Computed values

LDA on r2SCAN+rVV10 geometries predicts that a parallel-plate capacitor of wurtzite-type Al$_{0.67}$Sc$_{0.33}$N(0001) with both Pt(111) plates grounded (8 cation planes thick, ordered alloy with zigzag chains of the rarer cation, fcc Pt strained to fit the film, single domain, with In in place of all the outermost cations at its top interface, at the bottom electrode) (remark: the same calculation in r2SCAN+rVV10 missed its lab check; a band edge is near the Fermi level in r2SCAN+rVV10, so carriers may spill into the film; an interface reacted; includes any change in the interface's bonding) has a Δφ$_{Bn}$ on switching P from pointing toward the electrode to pointing away from it of -0.02 eV.
TASK on r2SCAN+rVV10 geometries predicts that a shorted capacitor of polar (Pca21) ZrO2 (001) between W(110) electrodes (8 cation planes thick, bcc W strained to fit the film, abrupt single-domain model, polarization counted from cubic fluorite, with 1/2 O removed and 1/2 F added for each outermost cation at its top interface, at the bottom electrode) (remark: the same calculation in r2SCAN+rVV10 missed its lab check; includes any change in the interface's bonding) has a Δφ$_{Bn}$ on switching P from pointing toward the electrode to pointing away from it of -0.37 eV.
TASK on r2SCAN+rVV10 geometries gives a shorted capacitor of polar (Pca21) HfO2 (001) between Re(0001) electrodes (8 cation planes thick, hcp Re strained to fit the film, abrupt single-domain model, polarization counted from cubic fluorite) (remark: the same calculation in r2SCAN+rVV10 missed its lab check; the electrode is strained by up to 5.3%; includes any change in the interface's bonding) a Δφ$_{Bn}$ on switching P from pointing toward the electrode to pointing away from it of -1.44 eV.
TASK on r2SCAN+rVV10 geometries predicts that the short-circuited TiN(111)/wz-Al$_{0.67}$Sc$_{0.33}$N(0001)/TiN(111) heterostructure with each electrode terminated by its Ti plane (8 cation planes thick, ordered alloy with zigzag chains of the rarer cation, rock-salt TiN strained to fit the film, abrupt single-domain model, with Mo in place of the metal of the electrode's first plane at its top interface, at the bottom electrode) (remark: the same calculation in r2SCAN+rVV10 missed its lab check; the electrode is strained by up to 5.6%; an electrode reconstructed; includes any change in the interface's bonding) has a Δφ$_{Bn}$ on switching P from pointing toward the electrode to pointing away from it of -1.14 eV.
TASK on r2SCAN+rVV10 geometries gives a shorted capacitor of polar (Pca21) HfO2 (001) between Mo(110) electrodes (8 cation planes thick, bcc Mo strained to fit the film, abrupt single-domain model, polarization counted from cubic fluorite, with 1 O removed for each outermost cation at its top interface, at the top electrode) (remark: the same calculation in r2SCAN+rVV10 missed its lab check; includes any change in the interface's bonding) a Δφ$_{Bn}$ on switching P from pointing toward the electrode to pointing away from it of 1.23 eV.
RPBE on r2SCAN+rVV10 geometries predicts that a shorted MIM structure with iridium-terminated IrAl(001) plates and a (001)-oriented P4mm PbZr$_{0.5}$Ti$_{0.5}$O$_3$ insulator (17 cation planes thick, ending in PbO, ordered alloy, CsCl-type IrAl strained to fit the film, abrupt single-domain model) (remark: the same calculation in r2SCAN+rVV10 missed its lab check; the electrode is strained by up to 5.7%; includes any change in the interface's bonding) has a Δφ$_{Bn}$ on switching P from pointing toward the electrode to pointing away from it of -0.07 eV.
PBEsol on r2SCAN+rVV10 geometries gives a ferroelectric o-phase (Pca21) Hf$_{0.5}$Zr$_{0.5}$O$_2$ (001) layer between two grounded Mo (110) contacts (8 cation planes thick, ordered alloy, bcc Mo strained to fit the film, abrupt single-domain model, polarization counted from cubic fluorite, with Pt in place of the metal of the electrode's first plane at its top interface, at the bottom electrode) (remark: the same calculation in r2SCAN+rVV10 missed its lab check; an electrode reconstructed; includes any change in the interface's bonding) a Δφ$_{Bn}$ on switching P from pointing toward the electrode to pointing away from it of 0.32 eV.
PBEsol on r2SCAN+rVV10 geometries gives a short-circuited capacitor of wurtzite Al$_{0.67}$Sc$_{0.33}$N (0001) between a Pt(111) bottom electrode and an Au(111) top electrode (8 cation planes thick, ordered alloy with zigzag chains of the rarer cation, fcc Pt and fcc Au strained to fit the film, abrupt single-domain model, at the bottom electrode) (remark: the same calculation in r2SCAN+rVV10 missed its lab check; includes any change in the interface's bonding) a Δφ$_{Bn}$ on switching P from pointing toward the electrode to pointing away from it of -0.33 eV.
RPBE on r2SCAN+rVV10 geometries gives a shorted capacitor of polar (Pca21) Hf0.5Zr0.5O2 (111) between Ir(111) electrodes (6 cation planes thick, ordered alloy, fcc Ir strained to fit the film, abrupt single-domain model, polarization counted from cubic fluorite, with 1/2 O removed and 1/2 N added for each outermost cation at its top interface, at the top electrode) (remark: the same calculation in r2SCAN+rVV10 missed its lab check; includes any change in the interface's bonding) a Δφ$_{Bn}$ on switching P from pointing toward the electrode to pointing away from it of 0.22 eV.
r2SCAN+rVV10 predicts that a short-circuited TiN(111)/Hf$_{0.5}$Zr$_{0.5}$O$_2$(001)/TiN(111) capacitor with a polar Pca2_1 film and Ti-terminated electrodes (8 cation planes thick, ordered alloy, rock-salt TiN strained to fit the film, abrupt single-domain model, polarization counted from cubic fluorite, with 1/2 O removed and 1/2 F added for each outermost cation at its top interface, at the bottom electrode) (remark: this method missed its lab check; includes any change in the interface's bonding) has a Δφ$_{Bn}$ on switching P from pointing toward the electrode to pointing away from it of 0.51 eV and an effective screening length λ of 0.045 angstrom.
spin-polarized r2SCAN+rVV10 on geometries relaxed without spin predicts that a parallel-plate capacitor of wurtzite-type Al$_{0.67}$Sc$_{0.33}$N(0001) with both Mo(110) plates grounded (8 cation planes thick, ordered alloy with zigzag chains of the rarer cation, bcc Mo strained to fit the film, single domain, with Ti in place of the metal of the electrode's first plane at its top interface, at the top electrode) (remark: the same calculation in r2SCAN+rVV10 missed its lab check; an interface reacted; includes any change in the interface's bonding) has a Δφ$_{Bn}$ on switching P from pointing toward the electrode to pointing away from it of -0.36 eV.
PBEsol on r2SCAN+rVV10 geometries predicts that a shorted Zn$_{0.67}$Mg$_{0.33}$O thin-film capacitor (wurtzite structure, (0001) orientation) with MoN(0001) electrodes terminated by molybdenum (film 8 cation planes thick, ordered alloy with zigzag chains of the rarer cation, NiAs-type MoN electrodes strained to fit it, single polarization domain) (remark: the same calculation in r2SCAN+rVV10 missed its lab check; an interface reacted; carriers spilled into the film in r2SCAN+rVV10, so barriers and fields reflect a pinned band edge, not the interface; includes any change in the interface's bonding) has a Δφ$_{Bn}$ on switching P from pointing toward the electrode to pointing away from it of 0.38 eV.
PBEsol with a finer k-mesh on r2SCAN+rVV10 geometries gives a ferroelectric o-phase (Pca21) HfO$_2$ (111) layer between two grounded Ru (0001) contacts (6 cation planes thick, hcp Ru strained to fit the film, abrupt single-domain model, polarization counted from cubic fluorite, with 1/2 F added for each outermost cation at its top interface, at the bottom electrode) (remark: the same calculation in r2SCAN+rVV10 missed its lab check; includes any change in the interface's bonding) a Δφ$_{Bn}$ on switching P from pointing toward the electrode to pointing away from it of -0.15 eV.
r2SCAN+rVV10 predicts that a shorted capacitor of wurtzite Al0.86B0.14N (0001) between Ti(0001) electrodes (8 cation planes thick, ordered alloy with zigzag chains of the rarer cation, hcp Ti strained to fit the film, single domain) (remark: this method missed its lab check; an electrode reconstructed; an interface reacted; includes any change in the interface's bonding) has a Δφ$_{Bn}$ on switching P from pointing toward the electrode to pointing away from it of 0.00 eV and an effective screening length λ of 0.000 angstrom.
PBEsol with a finer k-mesh on r2SCAN+rVV10 geometries predicts that a BaTiO$_3$(001) thin-film capacitor (polar tetragonal P4mm phase) with VN(001) electrodes at zero bias (short circuit) (16 cation planes thick, ending in TiO2 below and BaO above, rock-salt VN strained to fit the film, abrupt single-domain model, at the top electrode) (remark: the same calculation in r2SCAN+rVV10 missed its lab check; carriers spilled into the film in r2SCAN+rVV10, so barriers and fields reflect a pinned band edge, not the interface; includes any change in the interface's bonding) has a Δφ$_{Bn}$ on switching P from pointing toward the electrode to pointing away from it of -0.41 eV.
PBEsol with a finer k-mesh on r2SCAN+rVV10 geometries gives a parallel-plate capacitor of wurtzite-type ZnO(0001) with both W(110) plates grounded (d = 8 cation planes, bcc W strained onto the film lattice, single-domain state) (remark: the same calculation in r2SCAN+rVV10 missed its lab check; an interface reacted; sensitive to the k-mesh; a band edge is near the Fermi level in r2SCAN+rVV10, so carriers may spill into the film; includes any change in the interface's bonding) a Δφ$_{Bn}$ on switching P from pointing toward the electrode to pointing away from it of -0.25 eV.